First-principles data

With HSE06, we obtain for Cu₂NiSn₃S₈ in R-3m a computed band gap of 1.3 eV.

With the study of doping limits (r²SCAN, against HSE06's band edges), we obtain for Y₃Si₆N₁₁ in P4bm a p-type doping limit above the valence-band top of 1.15 eV and a n-type doping limit below the conduction-band bottom of 0.78 eV.

Calculations on scandium(III) telluride in R-3m with a fit to the RPA's screening (on r²SCAN's bands) yield an inverse range of the screening of 1.21 Å⁻¹.

Calculations on CaHfAs₂ in R-3m with r2SCAN yield a volume of 23 Å³ per atom.

With HSE06, we obtain for Bi₈In₃RuTa₃WO₂₈ in P1 a computed least direct gap of 1.53 eV, a computed band gap with spin-orbit coupling of 1.32 eV, a density of 8.70 g/cm³ and an energy above competing phases of 47 meV/atom.

Calculations on the (31-1) surface of Co5Ni2 in C2/m with r2SCAN yield a surface energy of 2.3 J/m².

With r2SCAN, we obtain for Zr3Ni in I-42m (remark: the magnetic order is undecided) a net moment of 0.0 μB per atom.

With HSE06, we obtain for Ba2CaSnTe4 in Cm a volume of 39 Å³ per atom.

Calculations on europium borate in P2₁/m with r2SCAN yield an energy of formation of -3.0 eV per atom.

With a learned potential, on slabs that it relaxed and DFT didn't, we obtain for Nb₄CuGe₃ in I4/mcm (face: (0 0 1)) a mean surface energy of the equilibrium shape, from slabs that a learned potential relaxed and DFT didn't of 2.26 J/m², a share of the equilibrium shape on its main form of face, from slabs that a learned potential relaxed and DFT didn't of 31 %, a flatness of the equilibrium shape, from slabs that a learned potential relaxed and DFT didn't of 1.05, an elongation of the equilibrium shape, from slabs that a learned potential relaxed and DFT didn't of 1, a sphericity of the equilibrium shape, from slabs that a learned potential relaxed and DFT didn't of 0.98 and a share of the equilibrium shape on {001}, from slabs that a learned potential relaxed and DFT didn't of 2 %.

Calculations on a neutral Ag vacancy defect in Cs₂AgTaTe₄ in Fddd (Ag-rich chemical potentials) with r²SCAN+rVV10 yield a defect formation energy of 1.1 eV.

Calculations on AcCuTeSe in P2₁/c with r²SCAN+rVV10 yield a volume of 26 Å³ per atom.

Calculations on NbGaGe in P3212 with r²SCAN+rVV10 yield a volume of 16 Å³ per atom.

With DD-r²SCANH with spin-orbit coupling, we obtain for ZnBe3Te4 in P-43m a computed band gap of 2.7 eV.

With r²SCAN+rVV10, we obtain for a (0 0 1)-oriented surface of Cs₂Li₄O₃ in I4/mmm a semilocal ionisation energy of 1.55 eV and a semilocal electron affinity of -1.14 eV.

Calculations on CeGe7O16 in C2 with HSE06 yield a volume of 18 Å³ per atom.

With r2SCAN, we obtain for ZrTc₂ in Fd-3m a net moment of 0.0 μB per atom.

With r2SCAN, we obtain for interstitial He in NaSc₂Al₇C₇ in P-6m2 a binding energy of one added He atom of -0.91 eV, a volume that one added He atom takes up of 4.0 Å³ and a change of the cell's net moment with one He atom added of 0.00 μB.

Calculations on BiAs3O6 in Pnma with r²SCAN+rVV10 yield a volume of 16 Å³ per atom.

With r²SCAN+U+rVV10, we obtain for a (1 0 0)-oriented surface of TaVO₅ in P2₁/c a surface energy of 0.5 J/m².

Calculations on Sb₁₀F₂₉ in Cm with r²SCAN+rVV10 yield a volume of 16 Å³ per atom.

Calculations on langbeinite-type Cs₂Mg₂Mo₃O₁₂ with r2SCAN yield a shear modulus of 30 GPa and a Young's modulus of 73 GPa.

With r2SCAN, we obtain for Hf₁₆Ni₃₁Al₁₆Pb in I-4m2 a net moment of 0.0 μB per atom.

Calculations on a (0 1 0)-oriented surface of Co₂₃OsPt₈ in Amm2 with r2SCAN yield a surface energy of 2.4 J/m².

Calculations on Sr₅BiCuTi₅O₁₈ in P3 with r2SCAN yield an energy of formation of -3.0 eV per atom.

Calculations on Sn₃Ta₂O₈ in C2/c with HSE06 yield a computed least direct gap of 2.86 eV, a computed band gap with spin-orbit coupling of 2.84 eV, a density of 7.01 g/cm³ and an energy above competing phases of 5 meV/atom.

With r2SCAN, we obtain for titanium dioxide in Pbcn a shear modulus of 105 GPa and a Young's modulus of 269 GPa. As measured, TiO2 (phase not stated) has a Young's modulus of 290 GPa (ceramic). As measured, TiO2 (rutile, P42/mnm) has a shear modulus of 111.5 GPa (polycrystal, 298 K).

Calculations on tantalum hemicarbide in P3m1 with r2SCAN yield an energy of formation of -0.7 eV per atom. In the lab, Ta2C (P-3m1) shows a formation enthalpy of -47.2 kcal/mol, or -0.682 eV/atom (298 K).

With r2SCAN, we obtain for La₂Pd₆Be in Fm-3m a computed band gap of 0.0 eV.

With r²SCAN0, we obtain for Ba₃₅MnO₃₆ in P3m1 a density of 6.22 g/cm³ and an energy above competing phases of 41 meV/atom.

Calculations on weberite-type La₃NbO₇ in Pnma with HSE06 yield a computed least direct gap of 4.48 eV.

With RPBE, we obtain for a (0 0 1)-oriented surface of TiTa₆WP₈ in Cmm2 an adsorption energy of whole N2 in RPBE of -1.55 eV.